Task: estimate the r²SCAN+rVV10 result for initially clean RuAl(110) after adsorption of 4.0 S atoms per nm² (1.00 nm² supercell) (remark: from a provisional projection; r2SCAN+rVV10's magnetism here may be an artefact).
Answer: initial-state average ICOHP of the back bonds to Al left unbroken, for surface Ru that gains 1 added S neighbors -1.94 eV and ICOHP_avg,after of retained Ru–Al back bonds for surface Ru coordinated by 1 added S -1.76 eV

Task: estimate the r²SCAN+rVV10 result for the Al(110) surface carrying 2.2 adsorbed iodine atoms per nm², with no termination before adsorption (0.90 nm² supercell) (remark: from a provisional projection).
Answer: avg. ICOHP (Al–Al back bonds, intact), before modification, surface Al binding 1 added I -2.21 eV and mean ICOHP of remaining aluminum–aluminum back bonds after the modification at surface Al attached to 1 added I -2.07 eV

Q: What does r²SCAN+rVV10 give for amorphous Al2O3 with 5.4 HF nm⁻² adsorbed on the clean surface (1.11 nm² supercell) (remark: a rebuilt layer, which a real surface needn't reach; from a provisional projection; one patch of a glass that a learned potential made; the slab may be too thin)?
A: The initial-state average ICOHP of the back bonds to Al left unbroken, for surface O that gains 1 added H neighbors is -7.00 eV and the ICOHP_avg,after of retained O–Al back bonds for surface O coordinated by 1 added H is -5.34 eV.